Computed values

[MACE-MPA-0 (machine-learned potential)] Cu₂ZnI₄ (space group I-42m, #121), neutral I antisite on the Cu site, 35-atom cell, from the pure elements: formation energy = 1.05 eV
[rev-vdW-DF2] TiTaW₂ (space group P-3m1, #164), neutral W vacancy defect (next to 4 Ti and 4 W), 36-atom cell, from the pure elements (remark: doubtful: it includes the strain energy of another functional's geometry): formation energy = 3.70 eV
[DFT (PBEsol)] RaAg2SnSe4 (space group I222), neutral Ra vacancy, 32-atom cell, from the pure elements: formation energy = 5.37 eV
[DFT (PBEsol)] MnCu₃Al₄ (space group P4/mmm, #123), neutral Cu vacancy defect (8-fold site), 32-atom cell, from the pure elements: formation energy = 0.26 eV
[HSE06 hybrid DFT] Mn₃B₂ (space group P4/mbm, #127), neutral B vacancy defect, 40-atom cell, Mn-rich (remark: doubtful: it includes the strain energy of another functional's geometry): formation energy = 1.87 eV
[MS-B86bl] Nb₃Mo (space group Fm-3m, #225), neutral Nb vacancy defect (next to 8 Nb), 32-atom cell, Mo-rich (remark: doubtful: it includes the strain energy of another functional's geometry): formation energy = 2.48 eV
[r²SCAN-L] Hf₃Pt₂NiAl₃ (space group P31m, #157), neutral Pt vacancy defect, 27-atom cell, from the pure elements (remark: doubtful: it includes the strain energy of another functional's geometry): formation energy = 3.49 eV
[HSE06 hybrid DFT] Al5P3As2 (space group C2), neutral P vacancy (site 1 of 2), 30-atom cell, from the pure elements: formation energy = 4.76 eV
[HSE06 hybrid DFT] BaSn₂F₅I (space group Pmma, #51), neutral F vacancy defect (site 2 of 3), 36-atom cell, from the pure elements (remark: doubtful: it includes the strain energy of another functional's geometry): formation energy = 5.13 eV
[HSE06+D3(BJ)] CdSn₇O₈ (space group Amm2, #38), neutral Sn vacancy defect (site 5 of 5), 32-atom cell, from the pure elements (remark: doubtful: it includes the strain energy of another functional's geometry): formation energy = 4.16 eV
[PET-OMat-S (machine-learned potential)] Cu₂Ti₃CrS₈ (space group R-3m, #166), neutral Cu antisite on the Ti site, 28-atom cell, from the pure elements (remark: not the ground state): formation energy = 3.79 eV
[rev-vdW-DF2] Ga₃AlAs₃Sb (space group R3m, #160), neutral Sb vacancy defect (next to 3 Al and 1 Ga), 48-atom cell, from the pure elements (remark: doubtful: it includes the strain energy of another functional's geometry): formation energy = 1.53 eV
[GAM] SnGe₂C (space group P-6m2, #187), neutral Ge vacancy defect (next to 1 C), 32-atom cell, from the pure elements (remark: doubtful: it includes the strain energy of another functional's geometry): formation energy = 1.07 eV
[HSE06 hybrid DFT] GaAlNSb (space group Cc, #9), neutral N vacancy defect, 40-atom cell, from the pure elements (remark: doubtful: it includes the strain energy of another functional's geometry): formation energy = 2.01 eV
[DFT (PBEsol)] ordered Cd₀.₂₅Zn₀.₇₅S (space group R3m, #160), neutral Zn vacancy defect (site 1 of 3), 32-atom cell, from the pure elements (remark: doubtful): formation energy = 3.93 eV
[r²SCAN+D3(BJ)-ATM] Ti₅Si₃N (space group P6₃/mcm, #193), neutral O at an interstitial site, 36-atom cell, from the pure elements: formation energy = -2.03 eV